Simulation summary

At the transition-state theory on rev-vdW-DF2//r2SCAN+rVV10 level, the reaction O-H* + GaCl3 → O-GaCl2* + HCl at a full inhibitor layer of (dimethylamino)trimethylsilane (bound by SiMe3(NMe2) + H* → SiC3H9* + C2H7N; 2.8 per nm²) on a-SiO₂ with a surface OH coverage of 4.1 per nm² (A = 1.45 nm², P = 10 Pa) (remark: not checked against measurements; includes a rearrangement of the surface; one patch of a glass that a learned potential made; the slab has a lower form; with estimated vibrations) shows a log10 of the net rate per site in s⁻¹ at 150 °C, ignoring competing reactions of -5.6, a log10 of the net rate per site in s⁻¹ at 250 °C, ignoring competing reactions of -4.8 and a log10 of the net rate per site in s⁻¹ at 350 °C, ignoring competing reactions of -4.1.
According to transition-state theory on rev-vdW-DF2//r2SCAN+rVV10, the reaction [C4H9S]* + ZnEt2 → Et* + [C4H9S]ZnEt (ZnEt2 = diethylzinc) at a full inhibitor layer of butanethiol (bound by BuSH → C4H9S* + ½ H2; 5.6 per nm²), less one molecule per cell, on pristine TiN(100) (A = 1.78 nm², P = 10 Pa) (remark: not checked against measurements; the reference layer relaxed to a lower form; with estimated vibrations) has a log10 of the net rate per site in s⁻¹ at 150 °C, ignoring competing reactions of -8.2, a log10 of the net rate per site in s⁻¹ at 250 °C, ignoring competing reactions of -6.1 and a log10 of the net rate per site in s⁻¹ at 350 °C, ignoring competing reactions of -4.9.
At the r2SCAN+rVV10 level, the reaction Ru(tmm)(CO)3 → Ru(tmm)(CO)2* + CO (Ru(tmm)(CO)3 = tricarbonyl(trimethylenemethane)ruthenium) on bare amorphous Al2O3 (1.11 nm² cell) (remark: one patch of a glass that a learned potential made) shows a newly formed Ru-O bond length in the product of 2.08 Å.
According to optB88-vdW//r2SCAN+rVV10, the reaction Hf(NMe2)4 → Hf(NMe2)3* + NMe2* (Hf(NMe2)4 = tetrakis(dimethylamido)hafnium) at a full inhibitor layer of acetone (bound by acetone → C3H5O* + ½ H2; 4.7 per nm²), less one molecule per cell, on pristine W(110) (1.48 nm² of surface per supercell) (remark: not checked against measurements; from a constrained structure, not a true saddle) has an ETS relative to the separated reactants of -0.01 eV, a ΔE‡ (from the adsorbed state) of 1.09 eV and an increase in TS energy caused by the inhibitor, relative to the uninhibited surface, each at its best site of 2.95 eV.
According to RPBE//r2SCAN+rVV10, the reaction C3H7O* → C3H7* + O* at a full inhibitor layer of isopropanol (bound by iPrOH → C3H7O* + ½ H2; 3.4 per nm²) on pristine Cu(111) (1.48 nm² of surface per supercell) (remark: r2SCAN+rVV10 missed its lab check on layers' densities and losses) has an activation energy of 1.84 eV.
According to transition-state theory on r2SCAN+rVV10, the reaction C2H5O* → C2H5* + O* at a full inhibitor layer of ethanol (bound by EtOH → C2H5O* + ½ H2; 5.4 per nm²) on pristine Co(0001) (1.47 nm² of surface per supercell) (remark: this method missed its lab check on layers' densities and losses; the loss may only thin the layer; the product can fall back, so it assumes a further step that takes 1 s; the products may lie far above their lowest places; with estimated vibrations) has a log10 of the net rate per site in s⁻¹ at 150 °C, ignoring competing reactions of -3.2, a log10 of the net rate per site in s⁻¹ at 250 °C, ignoring competing reactions of -2.0, a log10 of the net rate per site in s⁻¹ at 350 °C, ignoring competing reactions of -1.7 and a log10 of the net rate per site in s⁻¹ at 450 °C, ignoring competing reactions of -1.5.
At the transition-state theory on r2SCAN+rVV10 level, the reaction O-H* + GaMe3 → O-GaMe2* + CH4 (GaMe3 = trimethylgallium) at a full inhibitor layer of (dimethylamino)trimethylsilane (bound by SiMe3(NMe2) + H* → SiC3H9* + C2H7N; 2.5 per nm²), less one molecule per cell, on amorphous HfO2 with 6.7 OH per nm² (1.19 nm² cell, gas at 10 Pa) (remark: not checked against measurements; one patch of a glass that a learned potential made; with estimated vibrations) shows a log10 of the net rate per site in s⁻¹ at 150 °C, ignoring competing reactions of 4.4, a log10 of the net rate per site in s⁻¹ at 250 °C, ignoring competing reactions of 4.3 and a log10 of the net rate per site in s⁻¹ at 350 °C, ignoring competing reactions of 3.8.
According to transition-state theory on r2SCAN+rVV10, the reaction Ru(tmm)(CO)3 → Ru(tmm)(CO)2* + CO* (Ru(tmm)(CO)3 = tricarbonyl(trimethylenemethane)ruthenium) at a full inhibitor layer of (dimethylamino)dimethyl(octyl)silane (bound by SiMe2(nOct)(NMe2) → SiC12H28N* + ½ H2; 1.9 per nm²), less one molecule per cell, on pristine Ru(0001) (A = 1.57 nm², P = 10 Pa) (remark: not checked against measurements; from a constrained structure, not a true saddle; the rate leaves out the wait in a deeper state, so may be far too fast; the reference layer relaxed to a lower form; the top may be a constrained point on the way into the layer; with estimated vibrations) has a base-10 logarithm of the reverse rate coefficient in s⁻¹ at 250 °C of -16.6 and a log10 of the reactive sticking coefficient at 250 °C of -0.6.
At the transition-state theory on ωB97M-V//r2SCAN+rVV10 level, tetrakis(dimethylamido)hafnium adsorbed on a full inhibitor layer of (3-aminopropyl)triethoxysilane (bound by APTES → SiC9H22NO3* + H*; 1.7 per nm²), less one molecule per cell, on non-crystalline Si₃N₄ with 4.3 surface NH₂ and 4.3 surface NH per square nanometer (A = 1.16 nm², P = 10 Pa) (remark: not checked against measurements; one patch of a glass that a learned potential made; the slab has a lower form; with estimated vibrations) shows a log10 of the equilibrium fractional coverage by the intact molecule at 250 °C, ignoring reactions of -9.0.
According to rev-vdW-DF2//r2SCAN+rVV10, the reaction [C4H9S]* + MoF6 → F* + [C4H9S]MoF5* at a full inhibitor layer of butanethiol (bound by BuSH → C4H9S* + ½ H2; 5.9 per nm²) on pristine Mo(110) (1.54 nm² of surface per supercell) (remark: not checked against measurements) has an energy change of reaction from isolated reactants to adsorbed products of -0.75 eV and a reaction energy from the separated reactants to the separated products of 1.98 eV.
According to rev-vdW-DF2//r2SCAN+rVV10, the reaction Hf(NMe2)4 → C8H23HfN4* + H* (by C-H scission, on the surface's metal atoms; Hf(NMe2)4 = tetrakis(dimethylamido)hafnium) at a full inhibitor layer of bis(dimethylamino)dimethylsilane (bound by SiMe2(NMe2)2 → SiC4H12N* + C2H6N*; 1.3 per nm²) on uncovered cubic TaN(100) in a distorted form (1.54 nm² of surface per supercell) (remark: not checked against measurements; its electronic state is in doubt; the ideal slab's distortion is peculiar to this cell) has an ETS relative to the separated reactants of 0.65 eV, a ΔE‡ (from the adsorbed state) of 1.38 eV and an increase in TS energy caused by the inhibitor, relative to the uninhibited surface, each at its best site of 3.48 eV.
At the r2SCAN+rVV10 level, the reaction Hf(NEtMe)4 → Hf(NEtMe)3* + NEtMe* (Hf(NEtMe)4 = tetrakis(ethylmethylamido)hafnium) on amorphous InGaZnO4 with 6.9 OH per nm² (2.33 nm² cell) (remark: one patch of a glass that a learned potential made; the slab has a lower form) shows a newly formed Hf-O bond length in the product of 2.17 Å and a newly formed N-Zn bond length in the product of 2.13 Å.